Calculated properties

gaseous BH2(NH2), name: aminoborane
functional: ωB97X-D3(BJ)
boron–hydrogen distance (centre to ligand): 1.198 Å
B–N distance: 1.391 Å
θ(H–B–H): 122 degrees
angle between the B–H and B–N bonds: 119 degrees